Calculated properties

one In atom on free-standing single-layer 1H-MoS2 with 2 S vacancies at nearest separation across the two faces, at +6% (tensile) biaxial strain, at its deepest site
functional: r²SCAN+rVV10
vertical distance from the sheet midplane: 0.00 Å
QTAIM charge of In: 0.27 e
Hirshfeld atomic spin moment, In: 0.08 Bohr magnetons
total magnetic moment: 1 Bohr magnetons
distance of closest approach between In and Mo atoms: 2.74 Å

self-trapped holes (a peroxide at charge +2) in amorphous In-Zn oxide (In:Zn = 5:1)
functional: HSE06 (relaxed in HSE06)
remark: a learned potential made the glass; not checked against measurements, and a related check on crystals missed
standard deviation over sites at the top of the valence band of the effective correlation energy U: 0.81 eV

a shorted capacitor of wurtzite Al0.67Sc0.33N (0001) between Mo(110) electrodes, 8 cation planes thick, ordered alloy with zigzag chains of the rarer cation, bcc Mo strained to fit the film, abrupt single-domain model, with Pt in place of the metal of the electrode's first plane at its top interface
functional: PBEsol on r²SCAN+rVV10 geometries
remark: not checked against measurements; an electrode reconstructed; such voltages were far off in lab checks, mostly with the wrong sign
built-in voltage (ΦBn,top − ΦBn,bottom)/q at D = 0: 0.51 V

α-cristobalite SiO2(101) with 4.9 single silanols per nm², Sb atom (in C6H18SbSi2Zn; bonded to Zn and 2 Si) of the adsorbed product of the step O-ZnCl* + Sb(SiMe3)3 → O-Zn(Sb(SiMe3)2)* + SiMe3Cl (earlier: ZnCl2 binds at O-H and loses Cl as HCl), coverage 0.61 per nm²
functional: r²SCAN+rVV10
remark: the product may have lower forms
r(Sb-Zn): 2.50 Å
r(Sb-Si): 2.59 Å
vertical offset Δz from the highest non-H atom of the pre-adsorption surface: 2.6 Å

gas-phase oxidative-addition pathway from Mo(C6H6)(CO)2 + HCl to MoH(C6H6)Cl(CO)2
functional: PBE0-D3(BJ)//ωB97X-D3(BJ)
remark: the same calculation in ωB97M-V missed its lab check on activation energies; part of the path wasn't followed, so the barrier may be higher
298 K enthalpy of the transition structure on the singlet PES relative to infinitely separated reactants: -67.0 kJ mol⁻¹

pristine Mo(110), O atom (in Cl3OW; bonded to W, and to Mo of the surface) of reacted WOCl4 (split into Cl3OW (on Mo) and Cl (on Mo)), coverage 0.89 per nm²
functional: r²SCAN on r²SCAN+rVV10 geometries
remark: other products may be lower
net Bader charge of the oxygen atom in the ground state: -1.01 e
Bader atomic charge q(O) in the core-hole final state, hole charge counted: -0.70 e
Bader electron gain ΔN of the adsorbate in response to core ionization (overestimates the transferred charge): 0.87

Si-doped BAs (F-43m, 3.12% of B sites substituted, 1.1×10²¹ cm⁻³), periodic array of neutral dopants, at the undoped r2SCAN lattice, no spin-orbit coupling
functional: TASK on r²SCAN geometries
remark: not checked against measurements
height of the Fermi level above the conduction band bottom in the undoped crystal with the same free-electron density and a uniform neutralising background: 0.313 eV

nucleophilic cleavage by F⁻ of the Si–N bond in the Si(NH2)3-NH2 cluster model of Si3N4 in aqueous media, 4 further explicit waters, etchant at 1 mol/L, associative path
functional: B3LYP-D4/C-PCM
remark: this method missed its lab check; ωB97M-V's Si-N barriers are far below those from measured etch rates
G(top) − G(bottom) at 25 °C for the two points that set the ωB97M-V barrier: 65.6 kJ mol⁻¹

orthorhombic titanium disilicide (TiSi2) (Cmcm), K substituting for Si, the lowest of the inequivalent sites
functional: r2SCAN meta-GGA
remark: not checked against measurements
K impurity formation energy, referenced to bulk K and bulk Si: 5.47 eV

wurtzite AlN with Zn on 16.7% of the cation sites and Ti on 16.7% of the cation sites, (0001) film at -1% biaxial strain, one quasi-random Al32Zn8Ti8N48 cell, uniform polarization reversal through the layered hexagonal structure
functional: HSE06 on r²SCAN+rVV10 geometries
computed band-gap energy (at the transition state): 1.64 eV

HfO2 (Pca21), F on O's site next to Mg on Hf's site, charge 0, spin 1/2, on the O site with 3 Hf at a mean 2.10 Å, about C1 symmetry, nucleus: O with 3 Hf at 2.05 to 2.14 Å, 2.76 Å from the atom with the most spin
functional: r²SCAN on HSE06 geometries
remark: this charge is never the stable one; the electron may be partly the host's own
e²qQ/h for ¹⁷O: 2.19 MHz
N↑ − N↓ in the atom's Voronoi cell: 0.025 electrons

gaseous TaH2F3, name: trifluorodihydridotantalum
functional: binary-encounter-Bethe (BEB) theory on G0W0 levels//ωB97X-D3(BJ)
remark: not checked against measurements
peak electron-impact TICS: 8.36 Å²
peak position of the electron-impact ionization cross section: 100 eV

O-deficient site (V_O) with added N close to the a-SiO2/a-InGaZnO4 interface, 2.2 Å into the amorphous InGaZnO4 from interface 2
functional: HISS
remark: one site in one model; shallow levels aren't counted; the passivant doesn't stay bonded at the defect; the defect moves or rebonds away from this site; includes a wider rearrangement of the stack; a more oxidized form may be more stable
equilibrium charge state for EF = E_VBM of a-InGaZnO4: 5 e
most stable charge state when EF lies at the CBM of a-InGaZnO4: -1 e

β-Si3N4(0001) functionalized with NH2 at 6.0/nm² and NH at 6.0/nm², band of the N-C stretch of CH2 bonded to C and N (mixed with the C-C stretch of CH3 bonded to C; rock of CH3 bonded to C; the lower in wavenumber of 2 such; one mode per cell) at the reacting site after the step N-H* + Hf(NEtMe)4 → N-Hf(NEtMe)3* + HNEtMe, 1.5 nm² cell
functional: rev-vdW-DF2
remark: such values missed their lab check in r2SCAN+rVV10; the product may have lower forms
band position (harmonic approximation): 864 1/cm

amorphous In-Ga oxide (In:Ga = 3:1), In atom (bonded to 6 O; 3.51 Å from the defect) at an O vacancy holding two H (charge 0; as two H on metals; the missing O was bonded to 2 In and 2 Ga; nearest metals Ga at 1.8 Å, In at 2.3 Å, Ga at 2.5 Å, In at 2.6 Å and Ga at 3.5 Å)
functional: r2SCAN meta-GGA
remark: not checked against measurements; a learned potential made the glass; with the core hole its sign may differ
initial-state indium 1s core-electron binding energy minus its mean value in the film without defects: -0.32 eV
initial-state contribution to the In 1s binding energy shift, referenced to the same atom with no defect present: 0.06 eV

tetragonal elemental tin (Sn) (I4_1/amd), white-tin-type structure, in tension along [001], other stresses relaxed
functional: DFT (PBEsol)
remark: past the first instability in r2SCAN
true stress at 5% elongation: 3.03 GPa
true stress at 7.5% elongation: 3.89 GPa
true stress at 10% elongation: 4.47 GPa
true stress at 12.5% elongation: 4.84 GPa
true stress at 15% elongation: 5.04 GPa
true stress at 16.2% elongation: 5.06 GPa

bare Ru(0001) surface, band of the antisymmetric deformation of CH3 bonded to C (the lower in wavenumber of 2 such; one mode per cell) at the reacting site after the step AlMe2(OiPr) → AlMe(OiPr)* + Me*, 1.0 nm² cell
functional: DFT (PBEsol)
remark: not checked against measurements; the product may have lower forms
IR band intensity per simulation cell (electric field along the surface normal): 0.4 km/mol

the aqueous cleavage of the Si-H bond of Si(SiH3)2(OH)-H (a cluster model of silicon) by OH⁻ with N(CH3)4⁺, 3 further explicit waters, etchant at 1 mol/L, its parts already together, associative path
functional: ωB97M-V/C-PCM//B3LYP-D4
remark: this method missed its lab check
Gibbs energy change ΔG for forming the prereaction complex from the separated reactants at 25 °C: -24.6 kJ mol⁻¹
activation free energy ΔG‡ from the isolated reactants to TS1 at 25 °C (H transfer with formation of the Si-O bond): 25.8 kJ mol⁻¹
G_rel of the 1st intermediate (adduct, T = 25 °C, referenced to separated reactants): -9.0 kJ mol⁻¹
ΔG(separated reactants → Int2) at 25 °C, with the bond cleaved and a new substituent on the central atom: 3.6 kJ mol⁻¹
relative Gibbs energy of the post-reaction complex (25 °C, separated reactants as zero): -104.9 kJ mol⁻¹

F_ad on ScSi(010) (Sc termination), axes c < a < b, the most weakly bound atom of an adsorbed layer of 10.3 F atoms/nm² (6 per cell), with the others left on the surface, most stable site
functional: rev-vdW-DF2
frozen-host frequency of the lowest-lying of the three vibrational modes of the fluorine atom: 164 1/cm
wavenumber ν̃ of the second highest of three localised fluorine vibrations in a static lattice: 251 1/cm
highest of the three F normal-mode frequencies in a rigid host: 299 1/cm

ordered Hf0.5Zr0.5O2 (Pc), La substituting for Hf adjacent to N substituting for O, polar orthorhombic phase, Hf and Zr in alternate (001) planes, charge +1, spin 1/2, on the O site with 2 Hf and 2 Zr at a mean 2.19 Å, about C1 symmetry, nucleus: O with 2 Hf at 2.11 to 2.25 Å and 2 Zr at 2.16 to 2.38 Å, 2.63 Å from the atom with the most spin
functional: HSE06 hybrid DFT
remark: this charge is never the stable one
¹⁷O isotropic hyperfine coupling constant: -2.96 MHz
¹⁷O dipolar hyperfine coupling T (A∥ = a_iso + 2T): -2.88 MHz
e²qQ/h for ¹⁷O: 1.10 MHz
nuclear quadrupole coupling asymmetry η: 0.88
N↑ − N↓ in the atom's Voronoi cell: 0.015 electrons
integrated p spin density inside the atomic PAW sphere: 0.013 electrons

gaseous Ir(acac)2, name: bis(acetylacetonato)iridium
functional: binary-encounter-Bethe (BEB) theory on G0W0 levels//ωB97X-D3(BJ)
remark: not checked against measurements
peak electron-impact TICS: 40.8 Å²
peak position of the electron-impact ionization cross section: 76 eV

cubic hafnium(IV) carbide (HfC) (Fm-3m), vacancy-mediated Pd diffusion, on C's site, paired with a vacancy of C
functional: PBEsol on r²SCAN geometries
remark: the same calculation in r2SCAN missed its lab check
activation energy of diffusion at a fixed vacancy concentration: 3.30 eV

reaction Pt(CH3)3(Cp)* + O* → Pt(CH3)3* + cyclo[CH(O)CHCHCHCH]* on Pt(111)
functional: rev-vdW-DF2
remark: this method missed its lab check; only an estimate, as no saddle converged
activation barrier from reactants adsorbed at infinite separation: 0.58 eV

Si dangling bond (backed by two Si and one O) with added SH near the interface of La-doped HfO2/SiO2 on Si(001), 0.4 Å into the Si from interface 4, the lower (001) face of Si against SiO2
functional: HISS
remark: one site in one model; shallow levels aren't counted; a lower structure may be missing; its depth differs with its charge
q for all EF within the Si band gap: 0.00 e

Sn_5 cluster on the clean RuO2(110) surface, lowest form found, unreacted with the surface
functional: DFT (PBEsol)
remark: the same calculation in r2SCAN+rVV10 missed its lab check; the program warned about an electronic state; the slab's magnetism may be an artefact
Eb/n relative to isolated gas-phase atoms (positive = bound): 4.05 eV

α-quartz germanium(IV) oxide, S substituting for O, net spin 0 μB at charge +2 and 1 μB at charge +1, in a metastable form at charge +2
functional: HISS
remark: the same atoms are lower as another defect; a lower electronic state was found; one vibration describes it poorly; such barriers missed their lab check, and real ones can be far lower
classical hole trapping barrier from configuration-coordinate potential energy curves, defect charge +1 before capture: 0.49 eV
Marcus activation energy for hole capture by the defect in charge state +1: 0.20 eV

diamond cubic Si (Fd-3m), Bi on Si's site next to a vacancy of Si, charge -1, spin 1, about C3v symmetry, nucleus: Si with 3 Si at 2.34 Å and 1 Bi at 2.71 Å, 4.51 Å from the atom with the most spin, mean of 3 alike
functional: DD-PBE0 on HSE06 geometries
remark: the isotropic part lacks core polarization
²⁹Si a_iso: -12.6 MHz
anisotropic ²⁹Si hyperfine constant b (A∥ = a + 2b): -3.26 MHz

clean Si-Co-Si trilayer-terminated CoSi2(111), surface Co atom (bonded to 7 Si, and to Hf of the adsorbate; 0.5 Å below the adsorbate-free surface's top heavy atom) beside intact adsorbed HfI4, coverage 0.91 per nm²
functional: RPBE ΔSCF on r²SCAN+rVV10 geometries
remark: its lab check passed, but had no case like this; at best metastable, as a reacted form is lower
ΔBE(Co 2p3/2) vs. the substrate peak: 0.17 eV

aqueous [Cd(C10H12N2O8)(H2O)]²⁻, pentagonal bipyramidal, singlet, ligand bound by 2 amine N and 4 carboxyl O; ligand, in any protonation state: ethylenediaminetetraacetate
functional: B3LYP-D4/C-PCM with 12 explicit outer waters
dav(Cd–O_carboxyl): 2.361 Å
Cd–N(ligand amine) distance (mean): 2.506 Å
average Cd–OH₂ bond length: 2.383 Å
number of solute–outer water hydrogen bonds with the solute as donor: 2
nHB accepted from outer-shell waters: 11

SiO2 on polar GaN surfaces, N atom (bonded to 3 Ga at 1.83 to 1.84 Å; 0.0 Å from the defect's centre; 1.0 Å into the GaN from the interface at the N face (000-1) of GaN) at an N dangling bond (backed by three Ga) (charge -1; 1.0 Å into the GaN from the interface at the N face (000-1) of GaN) in a stack
functional: r²SCAN ΔSCF on HSE06 geometries
remark: atoms' shifts narrowly missed their lab check; one small model of the interface
N 1s binding energy shift referenced to the average in the interior of defect-free GaN: -2.02 eV

amorphous In-Zn mixed oxide with a molar In-to-Zn ratio of 2:1, O atom (bonded to 2 In and 1 Zn; 2.69 Å from the defect) at an O vacancy holding two H (charge 0; as two H on metals; the missing O was bonded to 1 In and 2 Zn; nearest metals Zn at 2.0 Å, In at 2.1 Å, Zn at 2.3 Å, In at 3.4 Å and In at 3.4 Å)
functional: HSE06 on r²SCAN geometries
remark: such values missed their lab check; a learned potential made the glass
¹⁷O NMR quadrupolar coupling parameter C_Q: 5.45 MHz

pristine Rh(111), ordered monolayer of the phosphonic acid C11H23O3P (R-PO(OH)2 → RPO3H* + ½ H2, R = undec-10-enyl), 4.02 molecules per nm², 1 per cell
functional: BEEF-vdW on rev-vdW-DF2 geometries
remark: not checked against measurements
monolayer formation energy per molecule from the uncoated substrate and the vapor (negative values favorable): -1.52 eV
work function of the surface without the monolayer: 5.37 eV